First-principles data

Al₂O₃(0001) (α phase, clean surface), surface Al atom (bonded to 3 O, and to C of the adsorbate; 0.5 Å above the adsorbate-free surface's top heavy atom) beside intact adsorbed C2H2, coverage 0.73 per nm²
functional: HSE06 ΔSCF on r²SCAN+rVV10 geometries
core-level Al 2p3/2 binding-energy shift (relative to the substrate's own line): -0.51 eV